DFT results

| Crystal | Symmetry | Case | Method | Cell volume per atom [Å3/atom] |
|---|---|---|---|---|
| CdHgOTe | P4̄ | biaxially strained by -0.75% in the (001) plane | r²SCAN | 24.5 |